{"formula": "a 5-layer stack of WSe2 in AbA CaC AbA BaB AcA stacking", "case": "sites lettered from the bottom, anions in capitals", "xc": "r²SCAN+rVV10", "vertical distance between the adjacent surface atomic planes of layers 1 and 2, counted from the bottom [Å]": 3.279, "vertical distance between the adjacent surface atomic planes of layers 2 and 3, counted from the bottom [Å]": 3.271, "vertical distance between the adjacent surface atomic planes of layers 3 and 4, counted from the bottom [Å]": 3.258, "vertical distance between the adjacent surface atomic planes of layers 4 and 5, counted from the bottom [Å]": 3.279}
{"formula": "7-layer stack of BN in Ab Bc Ca Ab Bc Ca Ab stacking", "case": "sites lettered from the bottom, anions in capitals", "xc": "DFT-LDA", "remark": "not checked against measurements", "vertical distance between the adjacent surface atomic planes of layers 1 and 2, counted from the bottom [Å]": 3.227, "vertical distance between the adjacent surface atomic planes of layers 2 and 3, counted from the bottom [Å]": 3.232, "vertical distance between the adjacent surface atomic planes of layers 3 and 4, counted from the bottom [Å]": 3.232, "vertical distance between the adjacent surface atomic planes of layers 4 and 5, counted from the bottom [Å]": 3.232, "vertical distance between the adjacent surface atomic planes of layers 5 and 6, counted from the bottom [Å]": 3.232, "vertical distance between the adjacent surface atomic planes of layers 6 and 7, counted from the bottom [Å]": 3.228}
{"formula": "AbA BaB AbA stacked MoSe₂/MoSe₂/WSe₂ heterostructure with WSe₂ on top", "case": "sites lettered from the bottom, anions in capitals, strained to a common lattice", "xc": "rev-vdW-DF2", "remark": "not checked against measurements", "vertical distance between the adjacent surface atomic planes of layers 1 and 2, counted from the bottom [Å]": 3.163, "vertical distance between the adjacent surface atomic planes of layers 2 and 3, counted from the bottom [Å]": 3.169}
{"formula": "a 4-layer stack of WS2 in AbA BcB CbC BcB stacking", "case": "sites lettered from the bottom, anions in capitals", "xc": "rev-vdW-DF2", "remark": "not checked against measurements", "vertical distance between the adjacent surface atomic planes of layers 1 and 2, counted from the bottom [Å]": 3.051, "vertical distance between the adjacent surface atomic planes of layers 2 and 3, counted from the bottom [Å]": 3.055, "vertical distance between the adjacent surface atomic planes of layers 3 and 4, counted from the bottom [Å]": 3.056}
{"formula": "a 5-layer stack of MoS2 in AbA BcB CaC AcA CbC stacking", "case": "sites lettered from the bottom, anions in capitals", "xc": "optB86b-vdW", "remark": "not checked against measurements", "vertical distance between the adjacent surface atomic planes of layers 1 and 2, counted from the bottom [Å]": 3.036, "vertical distance between the adjacent surface atomic planes of layers 2 and 3, counted from the bottom [Å]": 3.035, "vertical distance between the adjacent surface atomic planes of layers 3 and 4, counted from the bottom [Å]": 3.059, "vertical distance between the adjacent surface atomic planes of layers 4 and 5, counted from the bottom [Å]": 3.038}
{"formula": "a 3-layer stack of MoSe2 in AbA BcB CaC stacking", "case": "sites lettered from the bottom, anions in capitals", "xc": "optB86b-vdW", "remark": "not checked against measurements", "vertical distance between the adjacent surface atomic planes of layers 1 and 2, counted from the bottom [Å]": 3.170, "vertical distance between the adjacent surface atomic planes of layers 2 and 3, counted from the bottom [Å]": 3.170}